DFT results

reaction Rh(EtCp)(chd)* → Rh(cyclo[C(CHCH3)CHCHCHCH])(chd)* + H* on Rh(111), chd: 1,3-cyclohexadiene | harmonic transition-state theory on rev-vdW-DF2 (remark: this method missed its lab check on barriers) | log10 of the forward rate constant in s⁻¹ (200 °C) 10.4 | log10 of the forward rate constant in s⁻¹ (300 °C) 10.8 | log10 of the forward rate constant in s⁻¹ (400 °C) 11.2 | log10 of the backward rate constant in s⁻¹ (300 °C, per site at unit coverages) -7.4 | log10 of the reaction probability per collision from the gas (300 °C) 0.0
the reaction Mo(CO)* → Mo* + CO* on Mo(110) | harmonic transition-state theory on rev-vdW-DF2 (remark: this method missed its lab check on barriers) | log10 of the forward rate constant in s⁻¹ (200 °C) 11.1 | log10 of the forward rate constant in s⁻¹ (300 °C) 11.5 | log10 of the forward rate constant in s⁻¹ (400 °C) 11.8 | log10 of the backward rate constant in s⁻¹ (300 °C, per site at unit coverages) 12.5
the reaction Ru(CH3C(CH)C(CH2)CH3)(CO)3* → Ru(CO)3* + CH3C(CH)C(CH2)CH3* on Ru(10-15) | harmonic transition-state theory on rev-vdW-DF2 (remark: this method missed its lab check on barriers) | log10 of the forward rate constant in s⁻¹ (200 °C) 8.1 | log10 of the forward rate constant in s⁻¹ (300 °C) 8.9 | log10 of the forward rate constant in s⁻¹ (400 °C) 9.5 | log10 of the backward rate constant in s⁻¹ (300 °C, per site at unit coverages) 7.7
the reaction Ir(CH2CHCHCH2)(Cp)* → Ir(cyclo[CCHCHCHCH])(CH2CHCHCH2)* + H* on Ir(211) | harmonic transition-state theory on r²SCAN+rVV10//rev-vdW-DF2 (remark: the same calculation in rev-vdW-DF2 missed its lab check on barriers; the barrier may be far too high, as the path may not begin at the reactant's lowest pose; DFT didn't follow the whole path) | log10 of the forward rate constant in s⁻¹ (200 °C) 2.5 | log10 of the forward rate constant in s⁻¹ (300 °C) 4.4 | log10 of the forward rate constant in s⁻¹ (400 °C) 5.7 | log10 of the backward rate constant in s⁻¹ (300 °C, per site at unit coverages) -14.6 | log10 of the reaction probability per collision from the gas (300 °C) 0.0